the reaction Ir(EtCp)(CO)2(g) + 1/2 O3(g) → Ir(s) + cyclo[C(CHCH3)CHCHCHCH](g) + 2 CO(g) + 1/2 O2(g) + 1/2 H2O(g) by r²SCAN+rVV10//rev-vdW-DF2 (remark: this method missed its lab check, putting depositions too far uphill) → electronic energy change of the reaction, ΔE 0.48 eV, reaction Gibbs energy at 200 °C with all gaseous species at partial pressures of 1 bar -1.51 eV, reaction Gibbs energy at 300 °C with all gaseous species at partial pressures of 1 bar -1.89 eV, reaction Gibbs energy at 400 °C with all gaseous species at partial pressures of 1 bar -2.26 eV
reaction Ru(EtCp)2(g) + 14 NH3(g) → Ru(s) + 14 HCN(g) + 23 H2(g) by RPBE//rev-vdW-DF2 (remark: this method missed its lab check, putting depositions too far uphill) → electronic energy change of the reaction, ΔE 28.82 eV, reaction Gibbs energy at 200 °C with all gaseous species at partial pressures of 1 bar 9.28 eV, reaction Gibbs energy at 300 °C with all gaseous species at partial pressures of 1 bar 6.33 eV, reaction Gibbs energy at 400 °C with all gaseous species at partial pressures of 1 bar 3.31 eV
reaction MoCp(CO)2(NO)(g) → Mo(s) + 3/2 C2H2(g) + HCN(g) + 3 CO(g) + 1/2 H2(g) by rev-vdW-DF2 (remark: this method missed its lab check, putting depositions too far uphill) → electronic energy change of the reaction, ΔE 6.45 eV, reaction Gibbs energy at 200 °C with all gaseous species at partial pressures of 1 bar 2.31 eV, reaction Gibbs energy at 300 °C with all gaseous species at partial pressures of 1 bar 1.55 eV, reaction Gibbs energy at 400 °C with all gaseous species at partial pressures of 1 bar 0.79 eV
the reaction MoI4(g) + 3 SiH3CH3(g) → MoSi2(s) + SiI4(g) + 9/2 H2(g) + 3 CH3(g) by optB88-vdW//rev-vdW-DF2 (remark: this method missed its lab check, putting depositions too far uphill) → electronic energy change of the reaction, ΔE 3.67 eV, reaction Gibbs energy at 200 °C with all gaseous species at partial pressures of 1 bar 0.85 eV, reaction Gibbs energy at 300 °C with all gaseous species at partial pressures of 1 bar 0.36 eV, reaction Gibbs energy at 400 °C with all gaseous species at partial pressures of 1 bar -0.14 eV
reaction Co(acac)2(g) + Si2H6(g) → CoSi2(s) + 3 C2H2(g) + 4 CO(g) + 7 H2(g), acac: acetylacetonate by rev-vdW-DF2 (remark: this method missed its lab check, putting depositions too far uphill) → electronic energy change of the reaction, ΔE 11.23 eV, reaction Gibbs energy at 200 °C with all gaseous species at partial pressures of 1 bar 1.80 eV, reaction Gibbs energy at 300 °C with all gaseous species at partial pressures of 1 bar 0.15 eV, reaction Gibbs energy at 400 °C with all gaseous species at partial pressures of 1 bar -1.51 eV
the reaction NiCp(NO)(g) + 7/2 SiH2I2(g) → NiSi2(s) + CpH(g) + 3/2 SiI2(g) + 1/2 N2(g) + H2O(g) + 4 HI(g) by r²SCAN+rVV10//rev-vdW-DF2 (remark: this method missed its lab check, putting depositions too far uphill) → electronic energy change of the reaction, ΔE 1.12 eV, reaction Gibbs energy at 200 °C with all gaseous species at partial pressures of 1 bar -1.16 eV, reaction Gibbs energy at 300 °C with all gaseous species at partial pressures of 1 bar -1.62 eV, reaction Gibbs energy at 400 °C with all gaseous species at partial pressures of 1 bar -2.08 eV
reaction CoH(PF3)4(g) + Al(CH3)3(g) → CoAl(s) + 4 PF3(g) + C2H6(g) + CH4(g) by optB88-vdW//rev-vdW-DF2 (remark: this method missed its lab check, putting depositions too far uphill) → electronic energy change of the reaction, ΔE -0.29 eV, reaction Gibbs energy at 200 °C with all gaseous species at partial pressures of 1 bar -2.97 eV, reaction Gibbs energy at 300 °C with all gaseous species at partial pressures of 1 bar -3.50 eV, reaction Gibbs energy at 400 °C with all gaseous species at partial pressures of 1 bar -4.02 eV
the reaction 8 Mo(s) + (CH3)2NNH2(g) → 2 Mo2C(s) + 2 Mo2N(s) + 4 H2(g) by RPBE//rev-vdW-DF2 (remark: not checked against measurements) → electronic energy change of the reaction, ΔE -1.41 eV, reaction Gibbs energy at 200 °C with all gaseous species at partial pressures of 1 bar -3.95 eV, reaction Gibbs energy at 300 °C with all gaseous species at partial pressures of 1 bar -4.28 eV, reaction Gibbs energy at 400 °C with all gaseous species at partial pressures of 1 bar -4.63 eV
reaction Rh(acac)(CO)2(g) + Al(C2H5)3(g) → RhAl(s) + CH3CCC(CH3)O(g) + CH3CHO(g) + 2 C2H4(g) + 2 CO(g) + 2 H2(g), acac: acetylacetonate by RPBE//rev-vdW-DF2 (remark: this method missed its lab check, putting depositions too far uphill) → electronic energy change of the reaction, ΔE 3.39 eV, reaction Gibbs energy at 200 °C with all gaseous species at partial pressures of 1 bar -1.38 eV, reaction Gibbs energy at 300 °C with all gaseous species at partial pressures of 1 bar -2.23 eV, reaction Gibbs energy at 400 °C with all gaseous species at partial pressures of 1 bar -3.07 eV
reaction 19 CoSi2(s) + Co(acac)3(g) → 20 CoSi(s) + 3 SiO2(s) + 15 SiC(s) + 21/2 H2(g), acac: acetylacetonate by rev-vdW-DF2 (remark: this method missed its lab check, putting depositions too far uphill) → electronic energy change of the reaction, ΔE -18.34 eV, reaction Gibbs energy at 200 °C with all gaseous species at partial pressures of 1 bar -24.27 eV, reaction Gibbs energy at 300 °C with all gaseous species at partial pressures of 1 bar -25.04 eV, reaction Gibbs energy at 400 °C with all gaseous species at partial pressures of 1 bar -25.79 eV
reaction TiCpCl3(g) + 3 Al(CH3)3(g) + 9/2 H2(g) → TiAl(s) + AlCp(g) + AlCl3(g) + 9 CH4(g) by r²SCAN+rVV10//rev-vdW-DF2 (remark: this method missed its lab check, putting depositions too far uphill) → electronic energy change of the reaction, ΔE -4.40 eV, reaction Gibbs energy at 200 °C with all gaseous species at partial pressures of 1 bar -4.46 eV, reaction Gibbs energy at 300 °C with all gaseous species at partial pressures of 1 bar -4.61 eV, reaction Gibbs energy at 400 °C with all gaseous species at partial pressures of 1 bar -4.73 eV
reaction Rh(acac)(CO)2(g) + 3/4 chd(g) → Rh(s) + 5/4 C6H6(g) + 4 CO(g) + 11/4 H2(g), acac: acetylacetonate, chd: 1,3-cyclohexadiene by r²SCAN+rVV10//rev-vdW-DF2 (remark: this method missed its lab check, putting depositions too far uphill) → electronic energy change of the reaction, ΔE 4.84 eV, reaction Gibbs energy at 200 °C with all gaseous species at partial pressures of 1 bar 0.00 eV, reaction Gibbs energy at 300 °C with all gaseous species at partial pressures of 1 bar -0.83 eV, reaction Gibbs energy at 400 °C with all gaseous species at partial pressures of 1 bar -1.67 eV
reaction Ti(N(CH3)2)3Cp(g) + 3 AlH3(N(CH3)3)(g) → Al3Ti(s) + 3 N(CH3)3(g) + 3 CH3NCH2(g) + 3/2 C2H4(g) + 3/2 H2(g) + 2 CH4(g) by rev-vdW-DF2 (remark: this method missed its lab check, putting depositions too far uphill) → electronic energy change of the reaction, ΔE 1.94 eV, reaction Gibbs energy at 200 °C with all gaseous species at partial pressures of 1 bar -2.88 eV, reaction Gibbs energy at 300 °C with all gaseous species at partial pressures of 1 bar -3.87 eV, reaction Gibbs energy at 400 °C with all gaseous species at partial pressures of 1 bar -4.85 eV
reaction 3/4 CoSi(s) + SiH3Cl(g) → 3/4 CoSi2(s) + 1/4 SiCl4(g) + 3/2 H2(g) by r²SCAN+rVV10//rev-vdW-DF2 (remark: not checked against measurements) → electronic energy change of the reaction, ΔE -0.36 eV, reaction Gibbs energy at 200 °C with all gaseous species at partial pressures of 1 bar -0.69 eV, reaction Gibbs energy at 300 °C with all gaseous species at partial pressures of 1 bar -0.75 eV, reaction Gibbs energy at 400 °C with all gaseous species at partial pressures of 1 bar -0.82 eV
reaction Pt(CH2CHCH2)2(g) + SiH2I2(g) → PtSi(s) + 2 CH3CHCH2(g) + I2(g) by r²SCAN+rVV10//rev-vdW-DF2 (remark: this method missed its lab check, putting depositions too far uphill) → electronic energy change of the reaction, ΔE -2.08 eV, reaction Gibbs energy at 200 °C with all gaseous species at partial pressures of 1 bar -2.72 eV, reaction Gibbs energy at 300 °C with all gaseous species at partial pressures of 1 bar -2.88 eV, reaction Gibbs energy at 400 °C with all gaseous species at partial pressures of 1 bar -3.03 eV
net deposition reaction TiCl4 (g) + 8 SiH3Cl (g) -> TiSi2 (s) + 6 SiCl2 (g) + 12 H2 (g) by r²SCAN+rVV10//rev-vdW-DF2 (remark: this method missed its lab check, putting depositions too far uphill) → electronic energy change of the reaction, ΔE 9.85 eV, reaction Gibbs energy at 200 °C with all gaseous species at partial pressures of 1 bar 3.96 eV, reaction Gibbs energy at 300 °C with all gaseous species at partial pressures of 1 bar 2.88 eV, reaction Gibbs energy at 400 °C with all gaseous species at partial pressures of 1 bar 1.78 eV
net ALD reaction TaF5(g) + 13/4 Si3H8(g) → TaSi2(s) + 13/2 SiH4(g) + 5/4 SiF4(g) by r²SCAN+rVV10//rev-vdW-DF2 (remark: this method missed its lab check, putting depositions too far uphill) → electronic energy change of the reaction, ΔE -3.71 eV, reaction Gibbs energy at 200 °C with all gaseous species at partial pressures of 1 bar -5.04 eV, reaction Gibbs energy at 300 °C with all gaseous species at partial pressures of 1 bar -5.28 eV, reaction Gibbs energy at 400 °C with all gaseous species at partial pressures of 1 bar -5.51 eV
the reaction Sc(N(CH3)2)3(g) + 3 Al(CH3)3(g) + 3 H2(g) → Al3Sc(s) + 3 HCN(g) + 12 CH4(g) by rev-vdW-DF2 (remark: this method missed its lab check, putting depositions too far uphill) → electronic energy change of the reaction, ΔE -3.09 eV, reaction Gibbs energy at 200 °C with all gaseous species at partial pressures of 1 bar -7.29 eV, reaction Gibbs energy at 300 °C with all gaseous species at partial pressures of 1 bar -8.18 eV, reaction Gibbs energy at 400 °C with all gaseous species at partial pressures of 1 bar -9.03 eV
reaction 1/3 Rh(s) + CH3CH2I(g) → 1/3 RhI3(s) + 3/4 C(s) + 5/4 CH4(g) by RPBE//rev-vdW-DF2 (remark: not checked against measurements) → electronic energy change of the reaction, ΔE -0.80 eV, reaction Gibbs energy at 200 °C with all gaseous species at partial pressures of 1 bar -0.80 eV, reaction Gibbs energy at 300 °C with all gaseous species at partial pressures of 1 bar -0.79 eV, reaction Gibbs energy at 400 °C with all gaseous species at partial pressures of 1 bar -0.78 eV
reaction NbH3Cp2(g) + 4/3 Si3H8(g) → NbSi2(s) + 2 cyclo[CH(SiH3)CHCHCHCH](g) + 23/6 H2(g) by optB88-vdW//rev-vdW-DF2 (remark: this method missed its lab check, putting depositions too far uphill) → electronic energy change of the reaction, ΔE -0.72 eV, reaction Gibbs energy at 200 °C with all gaseous species at partial pressures of 1 bar -2.74 eV, reaction Gibbs energy at 300 °C with all gaseous species at partial pressures of 1 bar -3.13 eV, reaction Gibbs energy at 400 °C with all gaseous species at partial pressures of 1 bar -3.52 eV
reaction WCl5(g) + 9/2 SiH2I2(g) → WSi2(s) + 5/2 SiCl2(g) + 9 HI(g) by RPBE//rev-vdW-DF2 (remark: this method missed its lab check, putting depositions too far uphill) → electronic energy change of the reaction, ΔE 4.92 eV, reaction Gibbs energy at 200 °C with all gaseous species at partial pressures of 1 bar 0.78 eV, reaction Gibbs energy at 300 °C with all gaseous species at partial pressures of 1 bar 0.03 eV, reaction Gibbs energy at 400 °C with all gaseous species at partial pressures of 1 bar -0.73 eV
reaction RhH(PF3)4(g) + SiHCl3(g) + 1/2 H2(g) → RhSi(s) + 4 PF3(g) + 3 HCl(g) by RPBE//rev-vdW-DF2 (remark: this method missed its lab check, putting depositions too far uphill) → electronic energy change of the reaction, ΔE 2.10 eV, reaction Gibbs energy at 200 °C with all gaseous species at partial pressures of 1 bar -1.37 eV, reaction Gibbs energy at 300 °C with all gaseous species at partial pressures of 1 bar -2.04 eV, reaction Gibbs energy at 400 °C with all gaseous species at partial pressures of 1 bar -2.69 eV